{"compound": "indium gallium zinc oxide", "space_group": "P2/m, No. 10", "system": "F–F complex (F_i–F_O), Ga and Zn ordered in rows, charge +2, spin 1, on the O site with 2 Ga and 2 Zn at a mean 1.99 Å, about C1 symmetry, nucleus: F with 1 Ga at 1.89 Å and 2 Zn at 2.00 to 2.03 Å, part of the defect, 4.51 Å from the atom with the most spin", "method": "r2SCAN on HSE06 geometries", "remark": "the defect's images may have set the spin's place; in a test radical the isotropic part was over 25% off the all-electron value", "isotropic ¹⁹F hyperfine coupling a [MHz]": 7.03, "axial ¹⁹F hyperfine coupling b (A∥ = a + 2b) [MHz]": 18.6}